Calculated properties

RhIrZn2 in Cm, no. 8 was studied in r2SCAN, where its C46 equals 6.2 GPa.
Within r²SCAN+rVV10 shifted to the HSE06 gap, C12H8AgF6N6P in P-1, no. 2 is found to have a threshold energy for direct absorption of 10 per micrometer of 1.62 eV and a theoretical maximum power conversion efficiency of a 0.5 μm thick solar cell from direct absorption of 19.8 %.
Within r2SCAN, Cu3O2(BO3) in P21/c, no. 14 is found to have a CBM effective mass of 1.00 m₀.
Ca8Mg2In in Imm2, no. 44 was studied in r2SCAN, where its σ_abs/V for a small spherical nanoparticle in water at λ = 400–700 nm equals 48 μm²/μm³ and its σ_abs/V for a small spherical nanoparticle in water at λ = 700–1350 nm equals 6.4 μm²/μm³.